According to transition-state theory on rev-vdW-DF2//r2SCAN+rVV10, the reaction O-[C5H10F3Si]* + HfCl4 → O-HfCl3* + [C5H10F3Si]Cl at a full inhibitor layer of (dimethylamino)dimethyl(3,3,3-trifluoropropyl)silane (bound by SiMe2(C2H4CF3)(NMe2) + H* → SiC5H10F3* + C2H7N; 2.1 per nm²), less one molecule per cell, on a-SiO<sub>2</sub> with a surface OH coverage of 4.1 per nm² (1.45 nm² surface unit cell, gas-phase pressure of 10 Pa) (remark: not checked against measurements; one patch of a glass that a learned potential made; the slab has a lower form; with estimated vibrations) has a log10(k/s⁻¹) from the adsorbed state at 250 °C of 0.5. At the transition-state theory on HSE06-D3(BJ)//r2SCAN+rVV10 level, the reaction HfCl4 → HfCl4* (between the inhibitors) at a full inhibitor layer of aniline (bound by aniline → aniline*; 3.3 per nm²), less one molecule per cell, on amorphous HfO<sub>2</sub> surface with 6.7 F atoms per nm² (1.19 nm² surface unit cell, gas-phase pressure of 10 Pa) (remark: not checked against measurements; a lower path may exist; from a constrained structure, not a true saddle; one patch of a glass that a learned potential made; the slab has a lower form; the top may be a constrained point on the way into the layer; with estimated vibrations) shows a log10(k/s⁻¹) from the adsorbed state at 250 °C of 7.0. According to transition-state theory on rev-vdW-DF2//r2SCAN+rVV10, the reaction MoO2Cl2 → MoO2Cl* + Cl* at a full inhibitor layer of butanethiol (bound by BuSH → C4H9S* + ½ H2; 6.1 per nm²), less one molecule per cell, on clean W(110) surface (1.48 nm² surface unit cell, gas-phase pressure of 10 Pa) (remark: not checked against measurements; from a constrained structure, not a true saddle; the adsorbed precursor is ionized, so this holds only at about one per cell; the inhibitors move aside, over an unknown barrier; the reference layer relaxed to a lower form; the top may be a constrained point on the way into the layer; with estimated vibrations) has a log10(k/s⁻¹) from the adsorbed state at 400 °C of 10.3. At the transition-state theory on rev-vdW-DF2//r2SCAN+rVV10 level, the reaction [C6H6N]* + Ru(EtCp)2 → EtCp* + [C6H6N]Ru(EtCp) (Ru(EtCp)2 = bis(ethylcyclopentadienyl)ruthenium) at a full inhibitor layer of aniline (bound by aniline → C6H6N* + ½ H2; 3.9 per nm²) on clean Cu(100) surface (1.01 nm² surface unit cell, gas-phase pressure of 10 Pa) (remark: not checked against measurements; a higher saddle may lie on the way; a surface atom is drawn up, over an unknown barrier; an inhibitor lifts off the surface, over an unknown barrier; crowded by its periodic images; from a constrained structure, not a true saddle; the true top may be higher; with estimated vibrations) shows a log10(k/s⁻¹) from the adsorbed state at 250 °C of -25.2. At the transition-state theory on rev-vdW-DF2//r2SCAN+rVV10 level, the reaction [C5H14NSi]* + Cu(hfac)2 → hfac* + [C5H14NSi]Cu(hfac)* (Cu(hfac)2 = bis(hexafluoroacetylacetonato)copper) at a full inhibitor layer of (dimethylamino)trimethylsilane (bound by SiMe3(NMe2) → SiC5H14N* + ½ H2; 1.9 per nm²) on clean Ru(0001) surface (1.57 nm² surface unit cell, gas-phase pressure of 10 Pa) (remark: not checked against measurements; from a constrained structure, not a true saddle; the adsorbed precursor is ionized, so this holds only at about one per cell; with estimated vibrations) shows a log10(k/s⁻¹) from the adsorbed state at 250 °C of 2.3.